Simulation summary

Li2PbGeS4 (space group No. 121), gallium substituting for germanium (GaGe), 1-in-4 replacement by DFT-r2SCAN → ΔE_sub 0.49 eV